DFT (r2SCAN) run on monoclinic hafnium(IV) oxide (space group P21/c, #14), F substitutional on O adjacent to an interstitial F atom, charge 0, on the O site with 3 Hf at 2.04 to 2.14 Å (remark: such values missed their lab check) finished: initial-state O 1s core-level binding energy shift relative to the pristine crystal for an atom 2.5 Å from the defect center = 0.21 eV, initial-state O 1s core-level binding energy shift relative to the pristine crystal for an atom 2.7 Å from the defect center = -0.20 eV, O 1s binding energy shift from the defect-free crystal in the initial-state approximation, for one atom 2.8 Å from the defect centre (lower value of 2 site types at this distance) = 0.00 eV, initial-state ΔE_B(O 1s) w.r.t. perfect crystal (one atom at r = 2.8 Å from defect center, higher-valued of 2 site types at this r) = 0.19 eV, initial-state O 1s core-level binding energy shift relative to the pristine crystal for an atom 2.9 Å from the defect center = -0.06 eV, initial-state O 1s core-level binding energy shift relative to the pristine crystal for an atom 3.1 Å from the defect center = -0.11 eV
transition-state theory with Eckart tunneling on r²SCAN-D4//ωB97X-D3(BJ) run on gas-phase reaction WF6 + cyclo[OSiH2OSiH2OSiH2] → W(OSiH2OSiH2OSiH2F)F5, second reactant: a molecular model of a siloxane ring of three Si; surface modeled: silica (remark: not checked against measurements; part of the path wasn't followed, so the barrier may be higher) finished: log10 k_HPL at 100 °C (k in cm³/molecule/s) = -24.8, log10 k_HPL at 200 °C (k in cm³/molecule/s) = -22.6, log10 k_HPL at 300 °C (k in cm³/molecule/s) = -21.2, log10 k_HPL at 400 °C (k in cm³/molecule/s) = -20.1
r²SCAN+rVV10 on rescaled rev-vdW-DF2 geometries run on Ag in place of one Si atom in the top plane of the Si-terminated IrSi(011) surface, axes b < a < c (remark: the same calculation in rev-vdW-DF2 missed its lab check on pure metals; reference state: a whole plane shifted sideways, so it may depend on the slab's size) finished: energy of segregation from the corresponding site 4.5 Å deep to this site (negative if favorable) = -1.80 eV
LAK ΔSCF on r²SCAN geometries run on a-Ga-Zn-O (cation ratio Ga:Zn = 1:2), Zn atom (neighbours O at 1.92, 1.92 and 2.05 Å; H at 1.63 Å; nearest metal Zn at 2.60 Å; 1.63 Å from the defect) at an O vacancy holding one H (charge -1; as H on metal; the missing O was bonded to 4 Zn; nearest metals Zn at 1.6 Å, Zn at 1.8 Å, Zn at 1.9 Å, Zn at 2.1 Å and Zn at 2.9 Å) (remark: not checked against measurements; a learned potential made the glass; it may ionize in a larger cell; metals trap two of the electrons, and in HSE06 such forms are almost never as stable as charge +1; without the cell's charged background, about 0.2 eV higher per unit of positive charge) finished: E_B(Zn 2p) − ⟨E_B(Zn 2p, defect-free film)⟩ = -0.17 eV
HSE06 (partly with r²SCAN force constants) + T-matrix and Boltzmann transport run on indium monoarsenide, Sn substitutional on As, charge -1, no free-carrier scattering, 1e20 defects/cm³ (remark: the same calculation in r2SCAN missed its lab check on dopants that give free carriers; the defect's scattering is probably a little low) finished: lattice thermal conductivity (T = 300 K, boundary mean free path Λ_b = 20 nm) = 2.94 W/m-K, lattice thermal conductivity (T = 300 K, boundary mean free path Λ_b = 100 nm) = 6.18 W/m-K, lattice thermal conductivity (T = 300 K, boundary mean free path Λ_b = 1000 nm) = 12.4 W/m-K
rev-vdW-DF2 run on Hf(NH2)(HI)I3 on Hf/N-terminated HfN(100) (remark: the program warned about an electronic state) finished: Bader charge on the adsorbate (net) = -0.85 e, adsorption-induced work function change at a coverage of one adsorbate per 1.03 nm² = 0.24 eV, ω_max of the adsorbate (harmonic) = 3393 cm-1
DFT (r2SCAN) run on one H sitting in an O vacancy of amorphous In-Zn oxide having In:Zn = 1:5, charge -1, with H bonded to Zn at 1.69 Å, Zn at 1.86 Å, Zn at 2.01 Å, and 2.72 Å from the nearest O (remark: a learned potential made the glass; this method's wavenumbers just missed their lab check) finished: maximum harmonic vibrational wavenumber of H = 1288 cm-1, QTAIM charge of H = -0.46 e
LC-ωPBE-D3(BJ)/SMD//B3LYP-D4 run on cleavage of the Ge–O bond by HBr in water for the Ge(OH)3-OSiH3 cluster model of oxidized SiGe, 3 further explicit waters, etchant at 1 mol/L, its parts already together, associative path (remark: this method missed its lab check; in ωB97M-V/SMD it lies below a neighboring minimum, so is no barrier from that side) finished: Gibbs free energy of the first transition state (Ge-Br bond formation and 2 H transfers) relative to the separated reactants at 25 °C = 43.0 kJ/mol
CCSD(T)//PBE0-D3(BJ) run on gas-phase reaction Ga(allyl)3 → Ga(allyl)2 + allyl (remark: not checked against measurements; the program warned about an electronic state) finished: BDE at 298 K = 248.7 kJ/mol
DFT (r2SCAN) run on amorphous In-Ga-Zn-O (In:Ga:Zn = 1:1:4), In atom (bonded to 5 O; to 6 O without the defect; 3.83 Å from the defect) at an O vacancy holding two H (charge 0; as two H on metals; the missing O was bonded to 1 Ga and 2 Zn; nearest metals Zn at 1.8 Å, Zn at 1.9 Å, Ga at 2.4 Å, Zn at 3.3 Å and Ga at 3.3 Å) (remark: such values missed their lab check, which had only other elements; a learned potential made the glass; the sign means little, as η is near 1) finished: QCC C_Q for In-115 = 227 MHz, quadrupole asymmetry parameter η = 0.97
optB88-vdW//rev-vdW-DF2 run on surface reaction CF(a) → C(a) + F(a) on the Rh(211) facet (remark: not checked against measurements) finished: energy change of the surface reaction, each species adsorbed on its own = -0.57 eV
a collision-limit estimate on r²SCAN-D4//PBE0-D3(BJ) run on the gas-phase reaction SbH2(OEt) → SbH2 + OEt (remark: not checked against measurements) finished: upper limit of log10 k∞ (k∞ in s⁻¹) at 200 °C = -8.3, upper limit of log10 k∞ (k∞ in s⁻¹) at 300 °C = -3.5, upper limit of log10 k∞ (k∞ in s⁻¹) at 400 °C = -0.2
DFT (r2SCAN) run on InGaZnO4 in a low-density amorphous state at 4.75 g/cm³, In atom (bonded to 5 O; 2.76 Å from the defect) at interstitial H (charge +1; as a hydroxyl; nearest metals In at 2.6 Å, In at 2.6 Å, Zn at 2.8 Å, In at 2.8 Å and Zn at 3.0 Å) (remark: not checked against measurements; a learned potential made the glass; without the cell's charged background, about 0.2 eV higher per unit of positive charge; with the core hole its sign may differ) finished: initial-state chemical shift of the In 1s binding energy from its mean in the defect-free film = -0.16 eV, initial-state chemical shift of the In 1s XPS binding energy from the same atom's defect-free value = 0.13 eV
HISS run on bixbyite diindium trioxide (space group Ia-3, #206), Mo substitutional on In, on the In site with 6 O neighbours at a mean 2.19 Å, net spin 0 μB at charge +3 and 1 μB at charge +2 (remark: such values missed their lab check) finished: emission FWHM at 0 K for electron capture in charge state +3 = 0.54 eV
hybrid DFT (HSE06) run on α-quartz SiO2 (space group P3221), As on Si's site next to Ge on Si's site, charge 0, spin 1/2, about C1 symmetry, nucleus: O with 1 Ge at 1.75 Å and 1 As at 1.86 Å, 1.86 Å from the atom with the most spin (remark: this charge is never the stable one) finished: l = 1 component of the spin population in the atom's PAW sphere = 0.250 electrons
RPBE//rev-vdW-DF2 run on reaction Ru(cymene)(tmm)* → Ru(CH2C(CH)CH2)(cymene)* + H* on Ru(0001) precovered with 5.0 H per nm², 1.59 nm² cell, cymene: p-cymene, tmm: trimethylenemethane (remark: the search may have missed a lower arrangement of the layer; the clean surface's value is doubtful) finished: transition-state energy relative to that on the clean surface, both referenced to the gas phase = 0.31 eV